Computed values

Formula	Space group	System	Functional	Remark	Result
CoRu3Si8	Pm-3m	-	DFT-PBE	-	formation energy -0.3 eV/atom
L12 Zr3Al	-	-	DFT-PBE	doubtful	mean Fermi velocity 3.196 10⁵ m/s
NiCdSn8	C222	-	revPBE	-	formation energy 0.0 eV/atom
Ga2AlP3	I-4m2	-1% (110) biaxial strain	PET-MAD-S 1.6 (machine-learned potential)	-	energy relative to the unstrained cell 1.502 meV/atom; mean in-plane stress, positive in tension -1.250 GPa